Simulation summary

When cubic SiC (F4̄3m, No. 216) (under isotropic tensile stress) is calculated with HSE06 on r²SCAN geometries (remark: not checked against measurements), the ideal hydrostatic tensile strength (estimated at r2SCAN's peak strain) is 41.8 GPa.